Calculated properties

1. AgGaSeTe in P3m1, -0.8% uniaxial strain along [0001]: PBEsol mean transverse strain 0.342 %
2. PtCoO2 in R-3m, No. 166, +3% uniaxial deformation along [0001]: PBEsol mean transverse strain -0.852 %
3. Ti5Al2C3 MAX phase, -1% uniaxial deformation along [1-100]: PBEsol mean transverse strain 0.194 %
4. mercury(II) sulfide in P63mc, No. 186, +2% uniaxial deformation along [11-20]: PBEsol mean transverse strain -0.759 %
5. ScLaBiFeO6 in R3, No. 146, -0.75% uniaxial deformation along [0001]: r2SCAN (remark: not the ground state) mean transverse strain 0.145 %
6. Ni2Al5 in I4/mmm, No. 139, +2.4% uniaxial deformation along [110]: PBEsol mean transverse strain -0.627 %
7. Y3Al2 in P42/mnm, No. 136, +2.4% uniaxial deformation along [001]: PBE mean transverse strain -0.655 %
8. GaAl2Sb3 in I-4m2, No. 119, -0.5% uniaxial deformation along [001]: PBEsol mean transverse strain 0.166 %
9. CaCuP in P63/mmc, -1.5% uniaxial strain along [0001]: r2SCAN mean transverse strain 0.245 %
10. InGa3Se4 in P3m1, No. 156, -0.75% uniaxial deformation along [11-20]: PBE+D3(BJ) mean transverse strain 0.187 %
11. BaCaRe2H18 in P-3m1, No. 164, +3.6% uniaxial deformation along [0001]: PBE mean transverse strain -1.009 %
12. CsCu3S2 in P-3m1, -3% uniaxial strain along [1-100]: PBE mean transverse strain 1.166 %
13. alpha-germanium(II) telluride, +2.4% uniaxial deformation along [0001]: PBEsol mean transverse strain -0.477 %
14. CuPt-ordered GaAlAs2 in R3m, +1.5% uniaxial strain along [0001]: PBE mean transverse strain -0.273 %
15. wurtzite zinc monoxide, +2% uniaxial deformation along [1-100]: LDA mean transverse strain -0.753 %
16. V3W4N7 in P3m1, No. 156, -0.8% uniaxial deformation along [0001]: r2SCAN mean transverse strain 0.192 %
17. wurtzite cuprous iodide in P63mc, No. 186, +2% uniaxial deformation along [0001]: PBE mean transverse strain -0.505 %
18. magnesium germanium nitride in P3m1, No. 156, -1.5% uniaxial deformation along [0001]: r2SCAN mean transverse strain 0.297 %
19. Li4SrSe2I2 in P4/mmm, No. 123, -1% uniaxial deformation along [110]: PBEsol mean transverse strain 0.262 %
20. TiW3C2N2 in P3m1, -0.8% uniaxial strain along [1-100]: PBEsol mean transverse strain 0.197 %
21. GaAl2As3 in P3m1, No. 156, -1.6% uniaxial deformation along [1-100]: PBEsol mean transverse strain 0.410 %
22. YSc2N3 in P-3m1, No. 164, +1.6% uniaxial deformation along [1-100]: PBE mean transverse strain -0.309 %
23. W7Mo in P-4m2, No. 115, -1.5% uniaxial deformation along [110]: r2SCAN mean transverse strain 0.510 %
24. Hf3Zr3Al6C10 in P-3m1, No. 164, -3% uniaxial deformation along [0001]: PBEsol mean transverse strain 0.589 %